Simulation summary

1. Li$_{3}$SrMnN$_{3}$ (R$\bar{3}$): r2SCAN and HSE06 low-frequency dielectric constant 13